aqueous conversion of [Zn(H2PO4)2(H2O)3] (trigonal bipyramidal, singlet, ligand bound by 2 phosphoryl O, protonated at phosphoryl O ×4) to [Zn(H2PO4)2(H2O)4] (octahedral, singlet, ligand bound by 2 phosphoryl O, protonated at phosphoryl O ×4), balanced by liquid water; ligand, in any protonation state: phosphate | r2SCAN-D4/SMD//B3LYP-D4 with no outer waters (remark: not checked against measurements) | standard Gibbs energy change at 25 °C 2.0 kJ/mol